Computed values

Si on As's site at the Al core of the 30° Shockley partial in AlAs (F-43m) (Burgers vector 1/6⟨112⟩, line along ⟨110⟩, glide plane (111), core structure: glide set, with its core atoms paired along the line, one defect per 16.1 Å of line) was studied in r²SCAN (remark: this method missed its lab check in Si; includes the potential of a charged line, which depends on the cell), where its binding energy to the dislocation (positive = attractive) at a Fermi level 0.69 eV above the VBM equals 0.74 eV and its binding energy to the dislocation (positive = attractive) at a Fermi level 1.4 eV above the VBM equals 0.05 eV.

B on Ga's site next to Mn on Ga's site in wurtzite GaN (P63mc) (charge +1, C1 symmetry, atom: the defect's B, with 4 N as neighbours) was studied in r²SCAN, where its single-atom spring constant k$_{max}$ along the stiffest direction with all other atoms clamped equals 16.6 eV/Å², its second-largest eigenvalue of the single-atom Hessian (all other atoms frozen) equals 15.8 eV/Å² and its self-force constant along the softest principal axis with the rest of the lattice frozen equals 15.1 eV/Å².

A Hf atom (bonded to 7 O at 2.01 to 2.39 Å; 2.9 Å from the defect's centre; 2.5 Å into the amorphous HfO2 from the interface) at interstitial H (charge +1; 0.5 Å into the amorphous HfO2 from the interface) in a stack of a-HfO$_{2}$/ML-WS$_{2}$ was studied in HSE06 on HSE06+D3(BJ) geometries (remark: one small model of the interface), where its ground-state intrinsic atomic orbital (IAO) charge on the hafnium atom equals 1.56 e.

V_O near the orthorhombic HfO$_{2}$(100)/amorphous SiO$_{2}$ interface (4.5 Å from interface 1 on the orthorhombic HfO$_{2}$ side, site coordinated by 3 Hf) was studied in HSE (remark: one site in one model; this method missed its lab check), where its (0/-2) charge transition level above the VBM of amorphous SiO$_{2}$ equals 5.92 eV and its trap level (0/-2) below E$_{C}$ of a-SiO$_{2}$ equals 1.55 eV.

Within HSE06 on r2SCAN geometries, an O atom (bonded to 2 In, 1 Ga and 1 Zn; 2.85 Å from the defect) at an O vacancy with one H 2.3 Å away (charge -1; as H on metal; the missing O was bonded to 2 In and 1 Zn; the metals nearest to the vacant site are In at 1.6 Å, In at 1.8 Å, Zn at 2.3 Å, Zn at 2.8 Å and Zn at 3.3 Å) in amorphous In-Ga-Zn oxide (In:Ga:Zn = 2:1:2) (remark: such values missed their lab check; a learned potential made the glass; metals trap two of the electrons, and in HSE06 such forms are almost never as stable as charge +1) is found to have an oxygen-17 quadrupolar coupling C_Q of 2.51 MHz.

Within r2SCAN+rVV10 on rev-vdW-DF2 geometries, an ordered monolayer of the thiol C12H26S (R-SH → RS* + ½ H2, R = dodecyl) on clean Nb(110) (3.72 × 10¹⁴ molecules/cm², 2 per cell) (remark: this kind of calculation missed its lab check; such changes were mostly too negative) is found to have a ΔΦ of -2.03 eV.

the wet-etch intermediate for aqueous cleavage of the In-P bond in In(OH)$_{2}$(H$_{2}$O)-PH$_{2}$, a cluster model of InP, by water (no further explicit waters, etchant at 1 mol/L, hydrolysis; at this point: with the bond whole and no new group other than water on the metal) was studied in B3LYP-D4/C-PCM, where its r(In–P_leaving) equals 2.762 angstrom.

Within DD-PBE0, interstitial hydrogen in amorphous indium tin zinc oxide (In:Sn:Zn = 3:1:2) (Δμ = 0 relative to ½H$_{2}$, E$_{F}$ = CBM, sample 5 with 145 atoms) (remark: a learned potential made the glass; not checked against measurements; includes a lasting rearrangement of the glass) is found to have a formation energy at the energetically preferred site for a hydroxyl beside a pair of trapped electrons, net charge -1 of 0.01 eV.

Within PBE0-D3(BJ)//ωB97X-D3(BJ) (ωB97X-V for some structures), the addition channel of the gas-phase WOF$_{4}$ + Si$_{2}$H$_{6}$ reaction leading to W(SiH$_{3}$O)(SiH$_{3}$)F$_{4}$ (remark: not checked against measurements) is found to have an enthalpic barrier at 298 K from infinitely separated reactants along the singlet reaction path of 152.9 kJ mol⁻¹.

An O atom (bonded to 2 Ga and 1 Zn; 3.89 Å from the defect) at an O vacancy (charge +2; the missing O was bonded to 2 Ga and 1 Zn; nearest metals Ga at 2.3 Å, Zn at 2.4 Å, Ga at 2.6 Å, Ga at 3.5 Å and Ga at 3.6 Å) in amorphous oxide with a metal composition of In:Ga:Zn = 1:4:1 was studied in LAK on r2SCAN geometries (remark: such values missed their lab check; a learned potential made the glass), where its oxygen-17 quadrupolar coupling C_Q equals 4.80 MHz.

One impact of a neutral 25 eV Ar atom on bare monoclinic HfO2(-111) (incident at 30° from the normal, on a line that passes 1.97 Å from O 1.0 Å below the top and 0.48 Å from Hf 1.5 Å below the top, slab at 0 K, depths below the host's highest atom, negative above it) was studied in r2SCAN molecular dynamics (remark: one trajectory, not a mean), where its ΔPE at 134.3 fs equals 7.55 eV and its ΔPE at 218.3 fs equals 5.33 eV.

Within PBEsol ΔSCF on r2SCAN+rVV10 geometries, a Mo atom (in a molecule with no bond to the surface; bonded to 4 N) of intact adsorbed Mo(NtBu)2(NMe2)2 on α-cristobalite SiO2(101) with 4.9 single silanols per nm² (coverage 0.61 per nm²) (remark: not checked against measurements; less sure for a transition metal in a compound) is found to have a core-level Mo 3d5/2 binding-energy shift (relative to Mo bonded to 4 N in gaseous Mo(NtBu)2(NMe2)2) of 0.85 eV.

titanium diffusion along the (11-21)[1-100] symmetric tilt grain boundary in hexagonal close-packed ruthenium was studied in r²SCAN (remark: this method missed its lab check), where its Q = E$_{f}$ + E$_{m}$ along [1-100] (E$_{f}$ = 0 if no defect must form) equals 3.26 eV, its Q = E$_{f}$ + E$_{m}$ along [11-2-6] (E$_{f}$ = 0 if no defect must form) equals 3.28 eV, its activation energy in the easiest direction minus the bulk value equals -1.80 eV and its activation energy in the easiest direction minus the bulk value, plus the segregation energy equals -2.23 eV.

Within optB86b-vdW on r2SCAN geometries, dissolved Ge in RuSi (Pm-3m) (rich limits from the elemental reference phases or the onset of spontaneous vacancy formation, neglecting secondary compound phases) (remark: the same calculation in r2SCAN missed its lab check) is found to have a Q (V_Si mechanism, equilibrium, Ru-rich, from the most stable site) of 1.71 eV and a Si-rich equilibrium activation enthalpy of diffusion via V_Si, with its most stable site as the zero of energy of 2.32 eV.

A surface Co atom (bonded to 9 Co, and to O of the adsorbate; 0.1 Å above the adsorbate-free surface's top heavy atom) beside intact adsorbed tricarbonyl(1,3-cyclohexadiene)ruthenium on bare Co(0001) (coverage 1.19 per nm²) was studied in RPBE ΔSCF on r2SCAN+rVV10 geometries (remark: its lab check passed, but had no case like this; about the mean of a spin-split line), where its XPS chemical shift of Co 2p3/2 from the substrate component equals -0.25 eV.

the reactant complex of the gas-phase abstraction Ru(acac)2(CO)2 + CH3 → Ru(CH3C(O)CHC(CH2)O)(acac)(CO)2 + CH4 (doublet; acac: acetylacetonate) was studied in ωB97X-D3(BJ), where its entropy relative to the separated reactants at 298 K and 1 bar equals -94.8 J/(mol K), its Hirshfeld fragment charge (first reactant) equals 0.01 e and its net unpaired spin population on the atoms from the first reactant equals 0.04.

Within r²SCAN, C11b WSi$_{2}$ with Ru substituted on W sites at the (103)[010] symmetric tilt grain boundary (solute swapped for a W atom 2.0 Å from the plane of the boundary, one per 1.00 nm² of boundary area) (remark: not checked against measurements) is found to have a ΔE$_{seg}$ from a substitutional site in bulk WSi$_{2}$ (negative = attractive) of -0.39 eV.

Os on Ga's site in beta-Ga2O3 (C2/m) (charge +2, spin 3/2, on the Ga site with 6 O at a mean 2.00 Å, about Cs symmetry, nucleus: O with 2 Ga at 1.89 Å and 1 Os at 1.94 Å, 1.94 Å from the atom with the most spin) was studied in HSE, where its p-orbital spin population in the atom's PAW sphere equals 0.096 electrons.

the product complex of the gas-phase ligand exchange Ir(acac)3 + AlH3 → IrH(acac)2 + AlH2(acac) (singlet; acac: acetylacetonate) was studied in PBE0-D3(BJ)//ωB97X-D3(BJ) (remark: not checked against measurements), where its H(298 K) − ΣH(free reactants, 298 K) equals -281.9 kJ mol⁻¹.

S on C's site at the Si core of the 30° Shockley partial in SiC (F-43m) (Burgers vector 1/6⟨112⟩, line along ⟨110⟩, glide plane (111), core structure: glide set, with its core atoms paired along the line, one defect per 12.3 Å of line) was studied in r²SCAN (remark: this method missed its lab check in Si), where its defect–dislocation interaction energy at defect charge q = +2, with attraction counted as positive equals 0.81 eV.

Within transition-state theory on RPBE-D3(0) on r2SCAN+rVV10 geometries, one Xe atom on free-standing graphene with a six-atom hole (one ring) (remark: not checked against measurements; rough, by a factor of ten or more; no tunnelling) is found to have a base-10 logarithm of the membrane-crossing rate per opening in s⁻¹ from the gas phase at 1 bar and 25 °C of -2.3 and a base-10 logarithm of the membrane-crossing rate per opening in s⁻¹ from the gas phase at 1 bar and 400 °C of 2.4.

Within harmonic transition-state theory on optB88-vdW//rev-vdW-DF2, the reaction AlH(CH3)2* → Al(CH3)2* + H* on Al/Ni-terminated NiAl(110) precovered with 3.7 (Cp) per nm² (1.64 nm² cell) (remark: the same calculation in rev-vdW-DF2 missed its lab check on clean surfaces' barriers; the layer rearranges into a higher form than its reference, and a lower one may exist; any barrier to entering the layer is left out) is found to have a log10(s$_{r}$) at 300 °C, with s$_{r}$ the reactive sticking coefficient without blocking by the layer of 0.0.

Within GGA-PBEsol, a tin adatom on copper (110) (remark: the same calculation in r2SCAN+rVV10 missed its lab check on barriers) is found to have an E$_{d}$ (hopping, easiest direction) of 0.262 eV, an adatom migration barrier for hopping in the second most favourable direction of 1.274 eV and an exchange diffusion barrier with a surface atom of 0.335 eV.

Within optB88-vdW//rev-vdW-DF2, the surface reaction HCOOH* → HCO* + OH* on the (321) facet of Mo precovered with 1.8 acac nm⁻² (1.67 nm² cell, acac: acetylacetonate) (remark: the same calculation in rev-vdW-DF2 missed its lab check on clean surfaces' barriers; the layer has a lower arrangement that the search missed; the clean surface's cell may differ in width) is found to have a coverage-induced shift of the transition-state energy from its clean-surface value, both relative to the gas phase of 0.03 eV.